Computed values

Q: What does LAK give for rhombohedral Nb6Zn7 [#166] (r2SCAN structure)?
A: The ballistic conductance per unit area across the (0001) plane is 0.265 ×10¹⁵ S/m², the ballistic conductance per unit area across the (10-10) plane is 0.203 ×10¹⁵ S/m², the ballistic conductance per unit area across the (11-20) plane is 0.201 ×10¹⁵ S/m² and the ballistic conductance per unit area across the (10-11) plane is 0.207 ×10¹⁵ S/m².

Q: What does HSE06-D3(BJ)//r²SCAN+rVV10 give for the reaction AsH2C(CH3)3(g) → AsHC(CH3)3* + H* (dissociative adsorption) at neighbouring atoms of two dimers in one row (bare Ge and bare Ge) on clean Ge(001)-2×1 (2.56 nm² cell) (remark: r2SCAN+rVV10 missed its lab check on barriers)?
A: The activation barrier relative to the adsorbed state is 0.71 eV, the transition state energy with respect to the isolated reactants is -0.78 eV and the energy barrier of the reverse step is 0.94 eV.

Task: estimate the rev-vdW-DF2 result for Al(N(CH3)2)2Cl* → Al(N(CH3)2)Cl* + N(CH3)2* on the Al-terminated γ-TiAl(110) surface (remark: this method missed its lab check).
Answer: transition-state energy relative to the adsorbed reactant 0.83 eV and E_a,app (from the gas-phase reactant) -2.01 eV

Q: What does rev-vdW-DF2 give for the AlH3 adsorbate on Co(0001) (remark: this method missed its lab check on binding energies; some starts fell apart, so it may be short-lived)?
A: The harmonic free energy of adsorption at 10 Pa and 200 °C is -1.26 eV, the harmonic free energy of adsorption at 10 Pa and 300 °C is -1.01 eV and the harmonic free energy of adsorption at 10 Pa and 400 °C is -0.77 eV.

Task: estimate the r2SCAN meta-GGA result for the B–Ge complex (BSi–GeSi) in diamond cubic Si [#227] (charge -1, C3v symmetry, atom: the defect's B, with 3 Si and 1 Ge as neighbours).
Answer: largest principal self-force constant with all other atoms frozen 13.4 eV/Å², middle eigenvalue of the on-site force-constant matrix with all other atoms held fixed 13.4 eV/Å² and minimum principal value of the onsite force-constant tensor Φ_ii (all other atoms clamped) 11.5 eV/Å²

Task: estimate the HSE06 on r²SCAN+rVV10 geometries result for polar orthorhombic (Pca21) Hf0.5Zr0.5O2 with Y on 6.25% of the cation sites and compensating vacancies on 1.56% of the O sites (clamped to the polar phase's (001) plane at +3% biaxial strain, in its own lowest orientation, one quasi-random Hf15Zr15Y2O63 cell) (remark: not checked against measurements).
Answer: film energy relative to the polar orthorhombic phase (Pca2_1) film -23.8 meV per formula unit

Task: estimate the DFT (PBEsol) result for the band of the C-C stretch of CH3 bonded to C (mixed with the N-C stretch of CH3 bonded to N; one mode per cell) at the reacting site before the step O-H* + O-Hf(NEtMe)3* → (O)2Hf(NEtMe)2* + HNEtMe (earlier: Hf(NEtMe)4 binds at O-H and loses NEtMe as HNEtMe) on amorphous SiO2 with 4.1 OH/nm² (1.5 nm² cell) (remark: one small patch, and a learned potential made the glass).
Answer: d_avg of the bonds involved in the stretching mode 1.515 Å

Task: estimate the optB88-vdW//r²SCAN+rVV10 result for tetrakis(dimethylamido)hafnium adsorbed on a full inhibitor layer of butylphosphonic acid (bound by BuPO3H2 + OH* → PC4H10O3* + H2O; 4.7 per nm²), less one molecule per cell, on amorphous Ta2O5 with 4.7 OH/nm² (1.27 nm² cell) (remark: not checked against measurements; one patch of a glass that a learned potential made; the reference layer relaxed to a lower form; the slab has a lower form).
Answer: energy change on adsorption of the intact molecule (negative if bound) -1.20 eV